Calculated properties

| crystal | system | functional | remark | result |
|---|---|---|---|---|
| bare MgO(100) | C atom (bonded to 2 H, O and C) of intact adsorbed EtOH, coverage 0.71 per nm² | PBEsol ΔSCF on r²SCAN+rVV10 geometries | - | C 1s binding energy (referenced to the vacuum level of the adsorbate-free surface, calibrated to one measured line) 291.29 eV |
| Ru(0001)-(2×2) with 0.25 ML of O in hcp sites | C atom (bonded to 3 H and S) of intact adsorbed MeSH, at a coverage of 0.99/nm² | r²SCAN ΔSCF on r²SCAN+rVV10 geometries | its lab check passed, but had no case like this | Fermi-referenced C 1s XPS binding energy calibrated to a single measured peak 284.84 eV |
| (110) surface of molybdenum with a 2×1 superstructure of oxygen in threefold hollows at half-monolayer coverage | C atom (in C4H10AlO; bonded to 3 H and C; one of 2 alike) of reacted AlMe2(OiPr) (split into C4H10AlO (on Mo and O) and CH3 (on Mo)), at a coverage of 0.89/nm² | RPBE ΔSCF on r²SCAN+rVV10 geometries | its lab check passed, but had no case like this; other products may be lower; the hole is probably overscreened in this small cell | Fermi-referenced C 1s XPS binding energy calibrated to a single measured peak 285.25 eV |
| hydroxylated monoclinic HfO2(-111) surface (2.3 terminal OH/nm², 2.3 bridging OH/nm²) | C atom (in C6H15HfN2; bonded to H, N, C and Hf) of the adsorbed product of the step O-Hf(NEtMe)3* → O-Hf(NEtMe)(NMeCHMe)* + HNEtMe (earlier: Hf(NEtMe)4 binds at O-H and loses NEtMe as HNEtMe), at a coverage of 0.76/nm² | r²SCAN ΔSCF on r²SCAN+rVV10 geometries | its lab check passed, but had no case like this; the product may have lower forms | C 1s binding energy (referenced to the vacuum level of the adsorbate-free surface, calibrated to one measured line) 288.68 eV |
| SiO2(101) (α-cristobalite, single SiOH: 4.9 nm⁻²) | C atom (in a molecule with no bond to the surface; bonded to N and 2 C; C-N 1.36 Å, C-C 1.40 to 1.41 Å) of intact adsorbed benzotriazole, at a coverage of 0.61/nm² | PBEsol ΔSCF on r²SCAN+rVV10 geometries | its lab check passed, but had no case like this | C 1s binding energy (referenced to the vacuum level of the adsorbate-free surface, calibrated to one measured line) 291.82 eV |
| hydroxylated α-Al2O3(0001) (15.3 bridging OH/nm²) | C atom (in a molecule with no bond to the surface; bonded to 2 C and N) of intact adsorbed aniline, at a coverage of 0.73/nm² | HSE06 ΔSCF on r²SCAN+rVV10 geometries | - | C 1s binding energy (referenced to the vacuum level of the adsorbate-free surface, calibrated to one measured line) 290.80 eV |
| uncovered (110) face of tungsten | C atom (bonded to 2 H, O and C) of intact adsorbed BuOH, at a coverage of 0.88/nm² | PBEsol ΔSCF on r²SCAN+rVV10 geometries | its lab check passed, but had no case like this | Fermi-referenced C 1s XPS binding energy calibrated to a single measured peak 286.60 eV |
| gaseous benzenethiol (PhSH) | C atom (bonded to H and 2 C; C-C 1.39 to 1.40 Å; one of 2 alike), free gas-phase molecule | RPBE ΔSCF on r²SCAN+rVV10 geometries | - | C 1s XPS binding energy on the vacuum scale with single-line experimental calibration 290.14 eV; C 1s BE shift from C with 4 bonded H neighbors in CH4 vapor -0.70 eV |
| gaseous tris(acetylacetonato)cobalt (Co(acac)3) | C atom (bonded to 3 H and C; one of 6 alike), free gas-phase molecule | RPBE ΔSCF on r²SCAN+rVV10 geometries | - | C 1s XPS binding energy on the vacuum scale with single-line experimental calibration 290.26 eV; C 1s BE shift from C with 4 bonded H neighbors in CH4 vapor -0.58 eV |
| bare CoSi2(111), ending in a Si-Co-Si trilayer | C atom (in CH3; bonded to 3 H, and to Si of the surface) of reacted ZnMe2 (split into CH3Zn (on Co) and CH3 (on Si)), coverage 0.91 per nm² | PBEsol ΔSCF on r²SCAN+rVV10 geometries | its lab check passed, but had no case like this; other products may be lower | Fermi-referenced C 1s XPS binding energy calibrated to a single measured peak 283.29 eV |
| Ir(111) with one fcc-bound O atom per four top-layer Ir atoms (2×2 periodicity) | C atom (bonded to 3 H and N; one of 2 alike) of intact adsorbed HNMe2, at a coverage of 0.98/nm² | RPBE ΔSCF on r²SCAN+rVV10 geometries | its lab check passed, but had no case like this | Fermi-referenced C 1s XPS binding energy calibrated to a single measured peak 285.29 eV |
| bare Si(100) p(2×2) surface with tilted dimers | C atom (bonded to 3 H and N; one of 2 alike) of intact adsorbed SiH3(NMe2), at a coverage of 0.85/nm² | PBEsol ΔSCF on r²SCAN+rVV10 geometries | its lab check passed, but had no case like this; at best metastable, as a reacted form is lower | C 1s binding energy (referenced to the vacuum level of the adsorbate-free surface, calibrated to one measured line) 290.88 eV |
| bare RuAl(110) | C atom (bonded to 3 H and C; one of 2 alike) of intact adsorbed AlMe2(OiPr), coverage 1.00 per nm² | PBEsol ΔSCF on r²SCAN+rVV10 geometries | its lab check passed, but had no case like this; at best metastable, as a reacted form is lower | Fermi-referenced C 1s XPS binding energy calibrated to a single measured peak 284.60 eV |
| bare NiAl(110) surface | C atom (bonded to H, C and S, and to Al of the surface; one of 2 alike) of intact adsorbed thiophene, at a coverage of 1.08/nm² | r²SCAN ΔSCF on r²SCAN+rVV10 geometries | its lab check passed, but had no case like this | Fermi-referenced C 1s XPS binding energy calibrated to a single measured peak 283.86 eV |
| bare, unpassivated amorphous InGaZnO4 | C atom (bonded to O and Mo; one of 6 alike) of intact adsorbed Mo(CO)6, at a coverage of 0.86/nm² | HSE06 ΔSCF on r²SCAN+rVV10 geometries | its lab check passed, but had no case like this; one small patch, and a learned potential made the glass | C 1s binding energy (referenced to the vacuum level of the adsorbate-free surface, calibrated to one measured line) 293.66 eV |
| uncovered (111) face of copper | C atom (bonded to 2 H and 2 C) of intact adsorbed CpH, at a coverage of 1.14/nm² | RPBE ΔSCF on r²SCAN+rVV10 geometries | its lab check passed, but had no case like this | Fermi-referenced C 1s XPS binding energy calibrated to a single measured peak 284.96 eV |
| bare m-ZrO2(-111) surface | C atom (in C3H9Si; bonded to 3 H and Si; one of 3 alike) of the adsorbed product of the step SiMe3(NMe2) → SiMe3* + NMe2*, at a coverage of 0.75/nm² | r²SCAN ΔSCF on r²SCAN+rVV10 geometries | its lab check passed, but had no case like this; the product may have lower forms | C 1s binding energy (referenced to the vacuum level of the adsorbate-free surface, calibrated to one measured line) 289.39 eV |
| gaseous tetrakis(dimethylamido)hafnium (Hf(NMe2)4) | C atom (bonded to 3 H and N; one of 8 alike), isolated molecule | RPBE ΔSCF on r²SCAN+rVV10 geometries | its lab check passed, but lacked some of these elements | C 1s XPS binding energy on the vacuum scale with single-line experimental calibration 290.78 eV; C 1s BE shift from C with 4 bonded H neighbors in CH4 vapor -0.06 eV |
| clean NiSi(010) slab (Miller indices referred to the Pnma cell with b shortest) | C atom (bonded to N and 2 C) of intact adsorbed aniline, at a coverage of 0.89/nm² | PBEsol ΔSCF on r²SCAN+rVV10 geometries | its lab check passed, but had no case like this; the thin slab distorts; the surface is metastable, as it has a lower form | Fermi-referenced C 1s XPS binding energy calibrated to a single measured peak 285.69 eV |
| amorphous Si3N4 with areal densities of 4.3 × 10¹⁴ NH2/cm² and 4.3 × 10¹⁴ NH/cm² | C atom (in C2H4O; bonded to 3 H and C) of reacted MeCHO (inserted into a surface Si-N bond), at a coverage of 0.86/nm² | HSE06 ΔSCF on r²SCAN+rVV10 geometries | its lab check passed, but had no case like this; one small patch, and a learned potential made the glass; the surface is metastable, as it has a lower form; other products may be lower | C 1s binding energy (referenced to the vacuum level of the adsorbate-free surface, calibrated to one measured line) 289.24 eV |
| Si0.5Ge0.5(100) slab with one Si-bound OH and one Ge-bound H per dimer, alternating between the two sides of the row | C atom (in C5H8O2; bonded to 3 H and C; one of 2 alike) of reacted acetylacetone (enol) (inserted into a surface Ge-Si bond), at a coverage of 0.82/nm² | r²SCAN ΔSCF on r²SCAN+rVV10 geometries | one random arrangement of the alloy; other products may be lower | C 1s binding energy (referenced to the vacuum level of the adsorbate-free surface, calibrated to one measured line) 288.86 eV |